First-principles data

- ordered Ge0.5Si0.5O2 [No. 65], +1.5% shear deformation between [001] and [010]: HSE06@PBE theoretical band gap 4.63 eV
- Sn4Ge9Si3 [P3m1]: DFT-PBE theoretical band gap 0.00 eV
- NbTaLi2O6 [No. 148], -0.75% uniaxial strain parallel to [0001]: DFT-PBE theoretical band gap 2.81 eV
- NiPtCoFe [No. 47]: DFT-PBEsol cell parameter a 3.590 angstrom, lattice parameter b 3.616 angstrom, c 3.695 angstrom, ρ 12.76 g/cm³, mean nearest-neighbour (NN) spacing 2.548 angstrom, shortest Ni–neighbor distance in the first coordination shell 2.548 angstrom